Computed values

[r2SCAN+D3(BJ)] Ca2LaSc (P4mm) (remark: doubtful): average band velocity magnitude at EF = 1.705 10⁵ m/s
[mBEEF] ordered Sn0.5Ge0.25Si0.25 (Cm) (remark: doubtful): average band velocity magnitude at EF = 8.961 10⁵ m/s
[r2SCAN-L] MgNbPt2 (P4/mmm) (remark: doubtful): average band velocity magnitude at EF = 5.629 10⁵ m/s
[rev-vdW-DF2] InSnSb (P3m1), ε_[0001] = -1.5%, uniaxial (remark: doubtful): average band velocity magnitude at EF = 7.894 10⁵ m/s
[r2SCAN+D3(BJ)-ATM] Pt2AgZn (P4/mmm) (remark: doubtful): average band velocity magnitude at EF = 10.06 10⁵ m/s
[PBEsol+SOC] ZnSbAs2 (Cm) (remark: doubtful): average band velocity magnitude at EF = 7.375 10⁵ m/s
[HSE06] LuAlSn (P-6m2) (remark: doubtful): average band velocity magnitude at EF = 6.208 10⁵ m/s
[WC] TiIrCoAl (F-43m), at a pressure of 16 GPa: average band velocity magnitude at EF = 3.247 10⁵ m/s, maximum site-projected spin moment = 0.850 μB
[r2SCAN] V2CuSi (P4/mmm) (remark: doubtful): average band velocity magnitude at EF = 3.826 10⁵ m/s, ρ0 × λ (∥ c) = 12.80 10⁻¹⁶ Ω m²
[HSE06] Pd3Cu (Pm-3m) (remark: doubtful): average band velocity magnitude at EF = 4.026 10⁵ m/s
[PBEsol] TiC (P-6m2) (remark: doubtful): average band velocity magnitude at EF = 2.439 10⁵ m/s
[HISS] NiAs-type titanium(II) sulfide, -2.4% biaxial strain parallel to (10-10), zero out-of-plane strain: average band velocity magnitude at EF = 3.717 10⁵ m/s, strain energy per atom = 20.36 meV/atom, mean in-plane stress (negative in compression) = -10.59 GPa
[PBEsol] AgAuSn2 (P4/mmm) (remark: doubtful): average band velocity magnitude at EF = 8.526 10⁵ m/s
[LDA] BaMg (Fd-3m) (remark: doubtful): average band velocity magnitude at EF = 3.422 10⁵ m/s
[LDA] Mg2AuSn (P4/mmm): average band velocity magnitude at EF = 10.87 10⁵ m/s
[AM05] ZrTiNbAu (P4mm) (remark: doubtful): average band velocity magnitude at EF = 3.294 10⁵ m/s